Simulation summary

Compound & Case & Method & Remark & Result \\
\hline
gas-phase dissociation GaCl2(dmae) → GaCl(dmae) + Cl & dmae: 2-dimethylaminoethoxo & r2SCAN-D4//ωB97X-D3(BJ) & not checked against measurements & D_0 4.48 eV \\
Si(100)-(2×1), with one H on each dimer atom & reaction Si-H* + SiH4 → Si-SiH3* + H2, 1.18 nm² cell, gas at 10 Pa & transition-state theory on HSE06-D3(BJ)//r2SCAN+rVV10 & r2SCAN+rVV10 missed its lab check on sticking probabilities; with estimated vibrations & log10 of the net rate per site in s⁻¹ at 150 °C, for this reaction in the absence of competing ones -24.0; log10 of the net rate per site in s⁻¹ at 250 °C, for this reaction in the absence of competing ones -19.0; log10 of the net rate per site in s⁻¹ at 350 °C, for this reaction in the absence of competing ones -15.6; log10 of the net rate per site in s⁻¹ at 450 °C, for this reaction in the absence of competing ones -13.1 \\
•Si≡Si_3 centre near the interface of Si(001)/SiO$_2$/HfO$_2$ & 0.6 Å into the Si from interface 4, the lower (001) face of Si against SiO2, total charge 0, reaction: Si-H + H2O → Si-OH + H2 & r²SCAN & one path at one site in one model; an end point may not be fully relaxed; the products have a lower arrangement; not checked against measurements & reverse barrier 1.71 eV \\
amorphous indium gallium zinc oxide with an atomic ratio of In:Ga:Zn = 5:1:3 & In atom (bonded to 6 O; to 5 O without the defect; 3.57 Å from the defect) at interstitial H (charge -1; as H on metal; nearest metals Zn at 1.7 Å, In at 1.7 Å, Zn at 2.5 Å, In at 3.1 Å and In at 3.3 Å) & r²SCAN & such values missed their lab check, which had only other elements; a learned potential made the glass; usually not the lowest form at this charge & ¹¹⁵In nuclear quadrupole coupling constant (C_Q) -260 MHz; asymmetry η$_Q$ of the quadrupole coupling tensor 0.87 \\
trigonal NbLiO$_3$ & Zn interstitial defect & r²SCAN & the guest may have taken a host atom's site & d$_{min}$(Zn–O), q = +2 1.97 Å \\
gaseous Cr(acac)3⁺ & cation of: tris(acetylacetonato)chromium & ωB97M-V//ωB97X-D3(BJ) & a ground state's spin is unsure; spin-contaminated & lowest-energy spin multiplicity 3 \\
gas-phase reaction PF5 → PF4 + F & - & CCSD(T)//PBE0-D3(BJ) & - & bond dissociation enthalpy at 298 K 552.7 kJ mol⁻¹ \\
an extra Ca atom in amorphous InGaZnO4 & charge +2, Fermi level at mid-gap, mean over cells' lowest sites & r2SCAN+rVV10 on r2SCAN geometries & not checked against measurements; a learned potential made the glass & heat of solution relative to bulk Ca -6.30 eV; solution energy with a gas-phase Ca atom as reference -8.54 eV \\